r2SCAN gives Cu migration by the vacancy mechanism in Ta2AlC (P63/mmc) (on Al's site, paired with a vacancy of Al) a magnetic moment of Cu (at the transition state) of 0.0 μB, a relaxation volume (at the transition state) of 0.2 Å³, a shortest Cu-Ta distance (at the transition state) of 2.81 Å and a shortest Cu-Al distance (at the transition state) of 2.93 Å.

r2SCAN predicts that a substitutional Cu dopant in zirconium (P63/mmc, No. 194) has a magnetic moment of Cu of 0.0 μB, a relaxation volume of -13.1 Å³ and a shortest Cu-Zr distance of 3.10 Å.

r2SCAN predicts that Cu on Zn's site at the prismatic stacking fault on (11-20) in zinc(II) oxide (P63mc, No. 186) (R = 1/2[1-101], q = -1) (remark: the charge may not stay on the guest) has a magnetic moment of Cu (far from the fault) of 0.23 μB.

r2SCAN gives substitutional Cu on the N site in dititanium nitride (P42/mnm, No. 136) a magnetic moment of Cu of 0.0 μB, a relaxation volume of 15.8 Å³ and a shortest Cu-Ti distance of 2.20 Å.

r2SCAN predicts that Cu on Al's site in V2AlC (P63/mmc) has a magnetic moment of Cu of 0.0 μB, a relaxation volume of -1.1 Å³, a shortest Cu-V distance of 2.73 Å and a shortest Cu-Al distance of 2.80 Å.